Simulation summary

Crystal, Functional, Re-C distance to the leaving ligand in the reactant [Å], Total Wiberg-Mayer bond order to the leaving ligand, Relaxed force constant of the bond that breaks [N/m], Bader charge on the leaving ligand in the reactant [e], Electronic dissociation energy to unrelaxed fragments [kJ/mol]
gas-phase reaction ReCp(CO)2(NMe3) → ReCp(CO)(NMe3) + CO, PBE0-D3(BJ), 1.880, 1.32, 422, -0.44, 362